| crystal | symmetry | case | observed | theory | remark | result |
|---|---|---|---|---|---|---|
| MgAl2H8 | P-3m1 | - | density 1.1 g/cm³ | r²SCAN+rVV10 | - | mass density 1.07 g/cm3; energy above the convex hull of competing phases 56 meV atom⁻¹; E_coh 2.62 eV atom⁻¹ |
| Al8 In3 Mo1 Sb12 | P1, No. 1 | - | - | r²SCAN+rVV10 | - | E_f -0.1 eV atom⁻¹ |
| (111) Ge6 Ru7 Zr4 surface | Im-3m, No. 229 | - | - | RPBE | - | ΔE_ads of undissociated N2 at the RPBE level -0.56 eV |
| Zr2N | P42/mnm | (110) surface | - | PBEsol | - | E_vac − E_F 3.4 eV |
| C4 Nb1 Ti3 | R-3m, No. 166 | - | - | r2SCAN | - | E_f -0.9 eV atom⁻¹ |
| (11-1) Al5 Cu6 surface | Cm, No. 8 | - | - | r2SCAN | - | E_surf 1.4 J/m² |
| Au1 Cu7 | P4/mmm, No. 123 | - | - | r²SCAN+rVV10 | - | mass density 11.02 g/cm3; energy above the convex hull of competing phases 10 meV atom⁻¹; E_coh 4.10 eV atom⁻¹; density of states at the Fermi level 0.29 per eV per atom |
| Ag2 Ga2 S3 Se1 | C2, No. 5 | Hg_Ga | - | the study of a defect in HSE06 (with r²SCAN's lattice and size correction) | - | donor ionisation energy E_C − E_D calculated with HSE06 1.84 eV; HSE06 defect acceptor level above the VBM 0.38 eV; HSE06 ionization energy of the deepest defect level, measured from the nearer band edge 0.38 eV |
| Fe1 Ge2 Rh4 | R-3m, No. 166 | - | - | r2SCAN | - | total magnetic moment per atom 0.6 Bohr magnetons per atom |
| (101) As1 In2 P1 surface | I-42d, No. 122 | - | - | r²SCAN+rVV10 | - | E_surf 1.0 J/m² |
| Ge1 O5 P1 V1 | P-1, No. 2 | - | - | HSE06 | the magnetic order is undecided | maximum atomic magnetic moment μ_max 1.54 Bohr magnetons; magnetization 0.00 T; energy change from FM to the most stable non-FM ordering -1 meV per magnetic atom |
| Ir2 La2 Si1 | C2/c, No. 15 | F_i | - | LDA | - | F binding energy (one added atom) 4.03 eV; change in cell volume induced by one extra fluorine atom 9.4 Å3; change in total magnetic moment of the cell on adding one F atom 0.00 Bohr magnetons |
| CrI2Cl | C2/m | - | - | r²SCAN+rVV10 | - | mass density 4.53 g/cm3; energy above the convex hull of competing phases 21 meV atom⁻¹; E_coh 2.93 eV atom⁻¹ |
| Be2 Hf2 Tl1 | P4/mbm, No. 127 | - | - | r2SCAN | - | V/N 16 Å^3/atom |
| (1-20) Li6 Nb2 O7 surface | P-1, No. 2 | - | - | r2SCAN | - | E_surf 0.9 J/m² |
| (112) Pt7 Si2 Sn1 surface | I4/mmm, No. 139 | - | - | r2SCAN | - | E_vac − E_F 4.9 eV |
| cadmium orthosilicate | Pnma, No. 62 | - | - | a search for surface states (r²SCAN) | may differ on a face or cut of like energy | calculated intrusion of empty surface bands into the bulk gap 0.00 eV; calculated energy by which filled surface states extend into the bandgap 0.36 eV; calculated total in-gap energy width of surface states 0.36 eV |
| (011) magnesium dihydride surface | Pbca, No. 61 | - | - | r2SCAN | - | E_surf 0.6 J/m² |
| Y4HgSe2 | Cmcm | - | - | r²SCAN+rVV10 | - | mass density 6.43 g/cm3; energy above the convex hull of competing phases 13 meV atom⁻¹; E_coh 4.74 eV atom⁻¹; density of states at the Fermi level 0.63 per eV per atom |
| MnSnI4 | C2/m | - | - | r²SCAN+U+rVV10 | - | V/N 38 Å^3/atom |
| (11-23) hR24-tungsten triboride surface | - | - | - | r²SCAN+rVV10 | - | E_vac − E_F 4.9 eV |
| Be1 S5 Zn4 | I-4m2, No. 119 | - | - | r2SCAN | no self-trapped carrier was found | energy gain upon hole self-trapping 0.00 eV |
| caesium tin iodide | Pnma, No. 62 | - | - | HSE06 | - | calculated minimum direct energy gap 2.82 eV; calculated E_g (with SOC) 2.55 eV |
| (310) Ca1 Ge1 Li2 Se4 surface | I-42m, No. 121 | - | - | r²SCAN+rVV10 | - | E_surf 0.6 J/m² |